When RaCaSn (space group Pnma) is calculated with r2SCAN shifted to the HSE06 gap, the index of refraction along a at a wavelength of 589 nm is 3.73, the refractive index n along [010] at λ = 589 nm is 3.57 and the refractive index for 589 nm light polarised parallel to the c-axis is 3.63.
When Tl2PuBr6 (space group P-31m) is calculated with r2SCAN+rVV10 shifted to the HSE06 gap, the ordinary index no at 589 nm (E ⊥ c) is 2.38 and the refractive index for 589 nm light polarised parallel to the c-axis is 1.99.
We ran r2SCAN+rVV10 shifted to the HSE06 gap on Tl2PbI2Cl2 (space group I4/mmm) and found that its ordinary index no at 589 nm (E ⊥ c) is 2.30 and its refractive index for 589 nm light polarised parallel to the c-axis is 2.64.
We ran r2SCAN+U+rVV10 shifted to the HSE06 gap on CsKVCl6 (space group Cm) and found that its real part of the refractive index at 589 nm with the electric field 28° off the a axis is 2.01, its refractive index n for 589 nm light polarised at 28° to the c axis is 2.07 and its refractive index n along [010] at λ = 589 nm is 2.07.
We ran r2SCAN+rVV10 shifted to the HSE06 gap on Cs3Cd2Br2Cl5 (space group I4/mmm) and found that its ordinary index no at 589 nm (E ⊥ c) is 1.80 and its refractive index for 589 nm light polarised parallel to the c-axis is 1.82.
When zinc pyroarsenate (Zn2As2O7) (space group C2/m) is calculated with r2SCAN shifted to the HSE06 gap, the real part of the refractive index at 589 nm with the electric field 33° off the a axis is 1.82, the refractive index n for 589 nm light polarised at 48° to the c axis is 1.83 and the refractive index n along [010] at λ = 589 nm is 1.84.
We ran r2SCAN+rVV10 shifted to the HSE06 gap on RbBaAsSe4 (space group P21/m) and found that its refractive index n for 589 nm light polarised at 47° to the c axis is 2.42, its real part of the refractive index at 589 nm with the electric field 28° off the a axis is 2.48 and its refractive index n along [010] at λ = 589 nm is 2.62.
When CoSeO3·H2O (space group P21/c) is calculated with r2SCAN+U+rVV10 shifted to the HSE06 gap, the n(589 nm, E ⊥ ab) is 1.76, the index of refraction along a at a wavelength of 589 nm is 1.86 and the refractive index n along [010] at λ = 589 nm is 1.91.